First-principles data

MACE-MPA-0 (machine-learned potential) predicts that rhombohedral KLaO2 (R-3m, rhombohedral) has an E_form of -2.80 eV per atom.

r²SCAN gives monoclinic Sn2CO6 (C2, monoclinic) (remark: doubtful: it includes the strain energy of another functional's geometry) an E_form of -1.37 eV per atom.

GGA-PBE predicts that L12 Fe3Pt (Pm-3m, cubic) has an E_form of -0.07 eV per atom.

rVV10 gives hexagonal ordered Mo0.75W0.25S2 (P-6m2, hexagonal) (remark: doubtful: it includes the strain energy of another functional's geometry) an E_form of -0.94 eV per atom.

PET-OMat-S+D3(BJ) (machine-learned potential) predicts that monoclinic Bi2As2Se3Te3 (Cm, monoclinic) has an E_form of -0.10 eV per atom.

AM05 predicts that cubic BaPbO3 (Pm-3m, cubic) (remark: doubtful: it includes the strain energy of another functional's geometry) has an E_form of -1.67 eV per atom.

WC gives PtNiGeSi (Pm) an E_form of -0.51 eV per atom.

LDA gives cubic YAu3 (Pm-3m, cubic) an E_form of -0.59 eV per atom.

r²SCAN predicts that tetragonal Ti3Si (P4_2/n, tetragonal) has an E_form of -0.53 eV per atom.

LDA gives In3Ga2P4As (R3m) an E_form of -0.25 eV per atom.

GGA-PBE predicts that tetragonal HfGeO4 (P4/mmm, tetragonal) has an E_form of -2.07 eV per atom.

GGA-PBE predicts that tetragonal TiYAl2O6 (P4/mmm, tetragonal) has an E_form of -2.73 eV per atom.

GGA-PBE predicts that hexagonal Hf4Cr5Mn3 (P6_3/mmc, hexagonal) has an E_form of -0.15 eV per atom.

GGA-PBE predicts that tetragonal SrNi4Ge2 (I4/mcm, tetragonal) has an E_form of -0.34 eV per atom.

PET-OMat-S (machine-learned potential) gives monoclinic Hf2VC3 (P2/m, monoclinic) an E_form of -0.72 eV per atom.

BLYP predicts that tetragonal CuScF2I2 (P4mm, tetragonal) (remark: doubtful: it includes the strain energy of another functional's geometry) has an E_form of -2.02 eV per atom.

rev-vdW-DF2 gives orthorhombic ZrTa3Si4 (Pmm2, orthorhombic) (remark: doubtful: it includes the strain energy of another functional's geometry) an E_form of -0.27 eV per atom.

SevenNet-l3i5 (machine-learned potential) gives monoclinic HfTiV2N4 (P2/m, monoclinic) an E_form of -1.41 eV per atom.

SCAN predicts that tetragonal MoSiC2 (P-4m2, tetragonal) (remark: doubtful: it includes the strain energy of another functional's geometry) has an E_form of 0.42 eV per atom.

PW91 gives GaAlN2 (I41/amd) (remark: doubtful: it includes the strain energy of another functional's geometry) an E_form of -0.78 eV per atom.

SevenNet-0 (machine-learned potential) gives monoclinic Ge3Sb2Se3Te3 (C2/m, monoclinic) an E_form of -0.14 eV per atom.

AM05 predicts that tetragonal Fe2Pt3Ni3 (P4mm, tetragonal) (remark: doubtful: it includes the strain energy of another functional's geometry) has an E_form of -0.13 eV per atom.

GGA-PBE predicts that trigonal PbCdSe2 (P3m1, trigonal) has an E_form of -0.50 eV per atom.

MACE-MPA-0 (machine-learned potential) gives In6PAs5 (P3m1) an E_form of -0.25 eV per atom.